4H-SiC (P63mc), interstitial O, 4H polytype, charge -1, spin 1/2, about Cs symmetry, nucleus: Si with 4 C at 1.87 to 1.89 Å, 2.73 Å from the atom with the most spin, mean of 2 alike | DFT-HSE06 (remark: this charge is never the stable one; probably depends on the cell's size; rough, as it's sensitive to the k-mesh; the isotropic part lacks core polarization) | ²⁹Si A-tensor principal component of least magnitude: -16.8 MHz | ²⁹Si A-tensor principal component of second-largest magnitude: -16.9 MHz | ²⁹Si principal hyperfine coupling constant of largest magnitude: -22.1 MHz
diamond cubic elemental silicon, interstitial Mn, charge 0, spin 3/2, about C3v symmetry, nucleus: Si with 4 Si at 2.36 to 2.42 Å and 1 Mn at 2.70 Å, 2.7 Å from the atom with the most spin, mean of 3 alike | DFT-HSE06 (remark: the isotropic part lacks core polarization) | ²⁹Si A-tensor principal component of least magnitude: -2.88 MHz | ²⁹Si A-tensor principal component of second-largest magnitude: -3.01 MHz | ²⁹Si principal hyperfine coupling constant of largest magnitude: -7.53 MHz